A Si atom (in Cl5Si2; bonded to 3 Cl and Si) of reacted Si2Cl6 (split into Cl5Si2 (on Si) and Cl (on Si)) on clean Si(100)-p(2×2) surface with asymmetric dimers (0.85 nm⁻² coverage) was studied in HSE06 ΔSCF on r²SCAN+rVV10 geometries (remark: its lab check passed, but had no case like this; other products may be lower), where its Si 2p3/2 binding energy (referenced to the vacuum level of the adsorbate-free surface, calibrated to one measured line) equals 107.98 eV and its Si 2p3/2 BE shift from the substrate signal equals 3.68 eV.

Within PBEsol ΔSCF on r²SCAN+rVV10 geometries, a surface Si atom (bonded to 3 Co and Si, and to Si of the adsorbate; level with the adsorbate-free surface's top heavy atom) beside intact adsorbed SiF2 on adsorbate-free CoSi2(111) cut to expose an intact Si-Co-Si sandwich layer (0.91 nm⁻² coverage) (remark: its lab check passed, but had no case like this) is found to have a binding energy of the Si 2p3/2 photoemission line (zero at the Fermi level, calibrated using one measured line) of 99.01 eV and a Si 2p3/2 BE shift from the substrate signal of -0.56 eV.

Within HSE06 ΔSCF on r²SCAN+rVV10 geometries, a surface Si atom (bonded to 2 O and C, and to F of the adsorbate; 0.4 Å below the adsorbate-free surface's top heavy atom) beside reacted XeF2 (split into Xe (with no bond to the surface), CH3F (with CH3 from the slab, with no bond to the surface) and F (on Si)) on amorphous SiO2 with 4.1 Si-CH3 per nm² (coverage 0.69 per nm²) (remark: its lab check passed, but had no case like this; one small patch, and a learned potential made the glass; other products may be lower) is found to have a Si 2p3/2 binding energy (referenced to the vacuum level of the adsorbate-free surface, calibrated to one measured line) of 107.85 eV and a Si 2p3/2 BE shift from the substrate signal of -0.25 eV.